DFT results

crystal  system  theory  remark  log10 of the uptake rate on TiN(100) over that on SiO₂ at 150 °C  log10 of the uptake rate on TiN(100) over that on SiO₂ at 250 °C  log10 of the uptake rate on TiN(100) over that on SiO₂ at 350 °C
bare TiN(100) against amorphous SiO₂ terminated by 4.1 OH per nm²  initial uptake of tricarbonyl(trimethylenemethane)ruthenium after the inhibitor butylphosphonic acid (100 Pa; a full layer wherever it stays), at 10 Pa precursor  transition-state theory on rev-vdW-DF2//r²SCAN+rVV10 (no better than guessing on published processes)  this method missed its lab check on sticking probabilities; first steps on ideal surfaces, not a film's selectivity; one patch of a glass that a learned potential made; the reference surface relaxed to a lower form; the slab has a lower form; this approach missed its lab check on selectivity; uptake on SiO2 may be too high; uptake on TiN(100) may be too low  -93.3  -75.6  -63.6